First-principles data

Crystal	Space group	Case	Method	Remark	Result
the intermediate in the aqueous cleavage of the Si-O bond of Si(OH)3-OH by H3PO4 with H3O⁺	-	3 further explicit waters, etchant at 1 mol/L, its parts already together, associative path; at this point: adduct	ωB97M-V/SMD//B3LYP-D4	-	Si(central)–O(leaving) Wiberg index 0.44
amorphous InGaZnO_x (In/Ga/Zn molar ratio 1/3/6)	-	O atom (bonded to 3 Ga; 3.63 Å from the defect) at an O vacancy holding one H (charge -1; as H on metal; the missing O was bonded to 1 In, 1 Ga and 2 Zn; nearest metals Zn at 1.6 Å, Zn at 1.8 Å, Ga at 2.2 Å, In at 2.3 Å and Zn at 2.6 Å)	LAK on r2SCAN geometries	such values missed their lab check; a learned potential made the glass; it may ionize in a larger cell; metals trap two of the electrons, and in HSE06 such forms are almost never as stable as charge +1	¹⁷O quadrupolar coupling constant C_Q 4.49 MHz
excess chlorine atom in a-Ta<sub>75</sub>Si<sub>25</sub>	-	mean over sampled cells, zero-point vibrations neglected	PBEsol on rescaled r2SCAN geometries	not checked against measurements; a most stable site has a host atom moved to another place, and a lower one may have been missed; the glass itself settled at a site, which makes this unsure; for H in metallic glasses such barriers are mostly above the measured ones; a learned potential made the glass	activation energy for diffusion 2.33 eV
OH⁻ attack on a GeH<sub>2</sub>(SiH<sub>3</sub>)-SiH<sub>3</sub> cluster representing SiGe with Ge–Si bond rupture in aqueous medium	-	microsolvated by 2 additional H2O, c(etchant) = 1 mol/L, direct path without an adduct	PBE0-D3(BJ)/SMD//B3LYP-D4	this method missed its lab check	relative Gibbs energy of the pre-reactive complex (25 °C, separated reactants as zero) 27.7 kJ mol⁻¹; free energy ΔG at 25 °C of the first activated complex, in which Ge-O forms as Ge-Si breaks, taking the separated reactants as zero 102.8 kJ mol⁻¹; G<sub>rel</sub> of the intermediate after bond scission and attachment of a new group to the center (25 °C, reference: separated reactants) 96.0 kJ mol⁻¹; free energy of the hydrogen-transfer transition state TS2 with respect to the isolated reactants at 25 °C 101.1 kJ mol⁻¹; ΔG(separated reactants → product complex) at 25 °C 38.7 kJ mol⁻¹
amorphous InGaZnO_x (In/Ga/Zn molar ratio 2/1/1)	-	O atom (bonded to 2 In and 1 Ga; to 3 In and 1 Ga without the defect; 3.45 Å from the defect) at an O vacancy with one H 2.3 Å away (charge -1; as H on metal; the missing O was bonded to 1 In and 2 Ga; the metals nearest to the vacant site are Ga at 1.7 Å, In at 1.7 Å, Ga at 2.2 Å, Zn at 3.2 Å and In at 3.2 Å)	HSE06 on r2SCAN geometries	such values missed their lab check; a learned potential made the glass; it may ionize in a larger cell; metals trap two of the electrons, and in HSE06 such forms are almost never as stable as charge +1; the sign means little, as η is near 1	¹⁷O quadrupolar coupling constant C_Q 4.45 MHz
H-terminated Ge(111) surface, one H atop each top Ge atom, after F substitution of 7.2 H nm⁻²	-	reaction H(surface) + HF(g) → F(surface) + H2(g), 1.25 nm^2 surface supercell	HSE06//r2SCAN+rVV10	r2SCAN+rVV10 missed its lab check on metals	cumulative average reaction energy up to this coverage, starting from zero -0.08 eV; ΔE<sub>r</sub> averaged over the coverage interval starting at 4.8 nm⁻² and ending at this coverage 0.05 eV
W monomer on Ta(110) with a quarter of the first-layer atoms replaced by Mg	-	-	r2SCAN+rVV10	not checked against measurements; the search for paths was incomplete; the adatom is metastable, as it's lower once it enters or rearranges the surface; a saddle lies slightly off the traced path; the added element's arrangement is assumed	hopping barrier along the easiest diffusion direction 1.952 eV
amorphous InGaO_x (In/Ga = 1/2)	-	Ga atom (bonded to 5 O; to 6 O without the defect; 1.83 Å from the defect) at an O vacancy (charge +2; the missing O was bonded to 3 Ga; nearest metals Ga at 1.8 Å, Ga at 2.1 Å, Ga at 2.8 Å, In at 3.1 Å and Ga at 3.5 Å)	DFT (r2SCAN)	not checked against measurements; a learned potential made the glass; without the cell's charged background, about 0.2 eV higher per unit of positive charge; with the core hole its sign may differ	initial-state ΔBE(Ga 1s) vs. the Ga mean in the defect-free film 0.06 eV; Ga 1s binding energy shift in the initial-state approximation, relative to the same atom without the defect 0.32 eV
H at an interstitial site in amorphous In-Si oxide (In:Si = 5:1 at. ratio)	-	simulation cell of 155 atoms, sample ID 5, Fermi level at the conduction band bottom, energies vs. ½H<sub>2</sub>	HSE06 (relaxed in HSE06)	a learned potential made the glass; not checked against measurements	minimum formation energy among the sites for charge +1 -1.14 eV; E<sub>form</sub> at the most stable site (q = -1, hydride only for q = -1) 1.19 eV; minimum formation energy across sites in the -1 charge state (O–H configuration with two electrons trapped nearby) -0.08 eV
bixbyite indium oxide	Ia-3	Ti-N pair (TiIn–NO), most stable configuration of each charge state	DD-r2SCAN	not checked against measurements	relaxation volume in charge state +2 with the Fermi level at the valence band maximum -2.7 Å³; trace of the relaxation volume tensor for q = +2, E<sub>F</sub> at the CBM 8.7 Å³; lower bound over defect orientations of the formation energy change per unit tensile biaxial strain in the (001) plane, charge +2, Fermi level at VBM -13 meV/%; (dE_f/dε_∥)_max over orientations, (001) biaxial strain, tension positive, q = +2, E<sub>F</sub> = E<sub>VBM</sub> 83 meV/%; dE_f/dε for uniaxial stress ∥ [110] (ε > 0 in tension, q = +2, E<sub>F</sub> = E<sub>VBM</sub>, min. over orientations) -20 meV/%; maximum strain derivative of the defect formation energy over orientations, uniaxial tension along [110], charge state +2, Fermi level at the VBM 51 meV/%
the gas-phase dissociative ionization e⁻ + BMe3(SMe2) → BMe2(SMe2)⁺ + CH3 + 2 e⁻	-	-	PBE0-D3(BJ)//ωB97X-D3(BJ)	not checked against measurements	thermodynamic threshold (T = 0 K) 8.58 eV
GaN(0001) surface with Cl at three-quarter coverage with respect to the top Ga layer	-	recoil ejection of Cl from the surface, PKA: Cl with 2 Cl–Ga bonds to the surface, depth from topmost atom: 0.24 Å, E<sub>PKA</sub> = 4.682 eV, direction: outward normal, cell: 1.05 nm², temperature: 0 K, one trajectory	r2SCAN molecular dynamics	the fragment may still share charge with the slab where its flight was stopped	restoring force on Cl at 10.36 fs 2.12 eV/Å; restoring force on Cl at 22.76 fs 1.91 eV/Å; restoring force on Cl at 37.51 fs 1.38 eV/Å; restoring force on Cl at 54.27 fs 0.94 eV/Å; restoring force on Cl at 71.11 fs 0.54 eV/Å; restoring force on Cl at 93.56 fs 0.26 eV/Å
rutile GeO2	P42/mnm	N on O's site next to N on O's site, charge +1, spin 1/2, about C1 symmetry, nucleus: Ge with 5 O at 1.84 to 1.93 Å and 1 N at 1.93 Å, 1.93 Å from the atom with the most spin	r2SCAN on HSE06 geometries	this charge is never the stable one; the sign means little, as η is near 1	germanium-73 quadrupole coupling constant (QCC) -26.8 MHz
α-cristobalite SiO2(101) with 4.9 single silanols per nm²	-	surface O atom (bonded to Si, and to Sb of the adsorbate; 0.4 Å below the adsorbate-free surface's top heavy atom) beside the adsorbed product of the step O-Sb(OEt)2* + Te(SiMe3)2 → O-Sb(OEt)(Te(SiMe3))* + SiMe3(OEt) (earlier: Sb(OEt)3 binds at O-H and loses OEt as EtOH), coverage 0.61 per nm²	HSE06 ΔSCF on r2SCAN+rVV10 geometries	its lab check passed, but had no case like this; the product may have lower forms; less sure, as electrons probably drifted into a level that the hole pulls down	E<sub>B</sub>(O 1s) (adsorbate-free surface E<sub>vac</sub> = 0, calibrated to one experimental line) 536.71 eV; XPS chemical shift of O 1s from the substrate component -1.24 eV
barium and tantalum co-doped tetragonal-phase HfO<sub>2</sub> (P42/nmc), at 6.25% and 12.5% of cation sites, respectively	-	0 GPa, Hf<sub>26</sub>Ta<sub>4</sub>Ba<sub>2</sub>O<sub>64</sub> quasirandom supercell, single configuration	r2SCAN+rVV10	the tetragonal cell is distorted, and is tetragonal only on average	density 10.119 g/cc; effective polar phonon wavenumber 244 cm^-1
aqueous conversion of [Hf(HPO4)2(OH)(H2O)2]⁻ (pentagonal bipyramidal, singlet, ligand bound by 4 phosphoryl O, protonated at phosphoryl O ×2) to [Hf(HPO4)(H2PO4)(OH)2(H2O)2]⁻ (pentagonal bipyramidal, singlet, ligand bound by 3 phosphoryl O, protonated at phosphoryl O ×3)	-	balanced by liquid water; ligand, in any protonation state: phosphate	PBE0-D3(BJ)/SMD//B3LYP-D4 with no outer waters	not checked against measurements	ΔG⦵ at 25 °C 9.8 kJ mol⁻¹